Computed values

When KNaNiF4 (Fmm2) (+1% biaxial strain in the (110) plane) is calculated with PBE, the volume is 14.7 Å³/atom.
We ran r2SCAN on Al3MoTi4 (Cm) ((100) biaxial strain, ε = -1%) and found that its volume is 15.9 Å³/atom.
We ran SevenNet-l3i5 (machine-learned potential) on CHfN2Ti2 (P3m1) ((0001) biaxial strain, ε = +2%) and found that its volume is 10.9 Å³/atom.
We ran LDA on Hf3Mo3C2N4 (P3m1) (+0.75% biaxial strain in the (11-20) plane) and found that its volume is 10.9 Å³/atom.